| formula | space group | case | functional | result |
|---|---|---|---|---|
| CoAuS2 | R-3m | - | PBEsol | heat of formation -0.42 eV/atom |
| BaLiP(11-20) surface | P63/mmc | 6.7 Å thick film | HSE06 | surface formation energy 0.82 J/m2 |
| Al3NiRh2 | P4/mmm | neutral Al vacancy (VAl) (8-fold site), 24 atoms/cell | r2SCAN+rVV10 | DOS near E_F (about ±0.4 eV) 0.317 states/eV per atom |
| ordered In0.5Al0.5P | I-42d | Ge-on-In substitution (GeIn), substituted fraction x = 1/8 | vdW-DF3-opt2 | substitutional energy 1.12 eV |